Simulation summary

Crystal  Case  Method  Shortest bond from adsorbate N to surface Si [Å]  Shortest hydrogen bond (N-H···F, from the adsorbate's H to the acceptor) [Å]  Largest change in N-H bond length on adsorption [Å]
NH2/α-quartz SiO2(0001) (9.7 F nm⁻²)  molecular adsorbate, areal density 0.70 nm⁻²  r2SCAN+rVV10  2.00  2.09  -0.007